DFT results

Mg-Cu compound MgCu (#123)
functional: r2SCAN-L
electronic DOS in a window of about ±0.4 eV centered on the Fermi energy: 0.296 states/eV per atom

Pb$_{3}$SnGe$_{2}$Si$_{2}$ (#5)
functional: vdW-DF-C09
electronic DOS in a window of about ±0.4 eV centered on the Fermi energy: 0.175 states/eV per atom

LaCuGa (Imm2), on the lattice of LaPdGa
functional: DFT-PBEsol
electronic DOS in a window of about ±0.4 eV centered on the Fermi energy: 0.646 states/eV per atom
orientationally averaged unscreened plasma frequency: 2.763 eV
ρ$_{0λ}$ averaged over transport directions: 24.25 10⁻¹⁶ Ω m²

Cd$_{7}$Se$_{2}$Te$_{5}$ (#12)
functional: hybrid DFT (HSE06)
electronic DOS in a window of about ±0.4 eV centered on the Fermi energy: 0.171 states/eV per atom

TiCrRu6 (P4/mmm)
functional: DFT (LDA)
electronic DOS in a window of about ±0.4 eV centered on the Fermi energy: 1.115 states/eV per atom

Pd-Pt-Ag compound Pd$_{6}$Pt$_{2}$Ag (#71)
functional: DFT-PBEsol
electronic DOS in a window of about ±0.4 eV centered on the Fermi energy: 1.515 states/eV per atom
G$_{VRH}$: 66.28 GPa
Young's modulus (Voigt–Reuss–Hill average): 180.0 GPa
highest zone-center phonon frequency of the computed cell: 199.5 cm-1
mixing energy relative to Pt$_{8}$Ag and Pd$_{8}$Ag in the I4/mmm structure: -17.50 meV/atom
ν$_{VRH}$: 0.358

Ni-Pt-Cu compound NiPtCu$_{8}$ (#83)
functional: DFT-PBEsol
electronic DOS in a window of about ±0.4 eV centered on the Fermi energy: 0.469 states/eV per atom
G$_{VRH}$: 61.35 GPa
Young's modulus (Voigt–Reuss–Hill average): 165.8 GPa
highest zone-center phonon frequency of the computed cell: 255.4 cm-1
mixing energy relative to PtCu$_{4}$ and NiCu$_{4}$ in the I4/m structure: 4.066 meV/atom
ν$_{VRH}$: 0.351

MnZn$_{3}$O$_{4}$ (manganese zinc oxide) (#215)
functional: r2SCAN+rVV10
electronic DOS in a window of about ±0.4 eV centered on the Fermi energy: 0.234 states/eV per atom
spin polarisation of the electronic states near the Fermi level: 99.61 %
largest single-site spin moment (m$_{max}$): 4.145 μB
mixing energy relative to ZnO and MnO in the F-43m structure: -11.47 meV/atom

Au-Ag-Zn compound AuAg$_{2}$Zn (#12)
functional: SOGGA
electronic DOS in a window of about ±0.4 eV centered on the Fermi energy: 0.287 states/eV per atom

Ag-Pt-Au compound Ag$_{10}$PtAu (#69), -1.5% biaxial strain parallel to (100)
functional: HSEsol
electronic DOS in a window of about ±0.4 eV centered on the Fermi energy: 0.222 states/eV per atom
E$_{strain}$: 3.948 meV/atom
mean biaxial stress (tension positive): -2.537 GPa

ScAlRh2 (Immm)
functional: DFT (r2SCAN)
electronic DOS in a window of about ±0.4 eV centered on the Fermi energy: 0.203 states/eV per atom
highest zone-center phonon frequency of the computed cell: 339.2 cm-1

HfZr5Rh4Cu2 (I4mm)
functional: DFT (LDA)
electronic DOS in a window of about ±0.4 eV centered on the Fermi energy: 0.865 states/eV per atom